Simulation summary

Within HISS, the (010) facet of orthorhombic SnS (P2₁2₁2₁) (14.8 Å film) (remark: doubtful: it includes the strain energy of another functional's geometry) is found to have a γ_surf of 0.3 J m⁻².
Within DFT (r2SCAN), the (001) facet of orthorhombic BaNiSi (Cmce) (3.8 Å film) is found to have a γ_surf of 1.1 J m⁻².
Within vdW-DF2, the (110) facet of tetragonal MoPt₅Cu₄ (P4/mmm) (3.9 Å film) (remark: doubtful: it includes the strain energy of another functional's geometry) is found to have a γ_surf of 1.3 J m⁻².
Within hybrid DFT (HSE06), the (010) facet of orthorhombic IrF₄ (Fdd2) (11.9 Å film) is found to have a γ_surf of 0.7 J m⁻².
The (100) facet of tetragonal SrIrGe₃ (I4mm) (13.3 Å film) was studied in DFT (r2SCAN), where its γ_surf equals 0.9 J m⁻².
The (11-20) facet of trigonal CsRbZn₂P₂ (P-3m1) (8.1 Å film) was studied in hybrid DFT (HSE06), where its γ_surf equals 0.4 J m⁻².
Within hybrid DFT (HSE06), the (010) surface of Ca6S5 (C2/m) (6.0 Å film) is found to have a γ_surf of 1.0 J m⁻².
The (010) surface of TaNiGe (Pnma) (7.5 Å film) was studied in hybrid DFT (HSE06) (remark: doubtful: it includes the strain energy of another functional's geometry), where its γ_surf equals 2.6 J m⁻².
The (101) surface of Mg4Y5Zn (P4/mmm) (10.8 Å film) was studied in SevenNet-0 (machine-learned potential), where its γ_surf equals 0.8 J m⁻².
The (100) facet of tetragonal Sr₄PbSe₅ (I4/m) (19.6 Å film) was studied in SevenNet-l3i5 (machine-learned potential), where its γ_surf equals 0.4 J m⁻².
Within DFT (PBEsol), the (11-20) surface of Mn4AlSnC2 (P-6m2) (5.9 Å film) (remark: not the ground state) is found to have a γ_surf of 2.0 J m⁻².
Within N12, the (010) facet of triclinic LaPd₈In₂ (P-1) (6.2 Å film) (remark: doubtful: it includes the strain energy of another functional's geometry) is found to have a γ_surf of 1.3 J m⁻².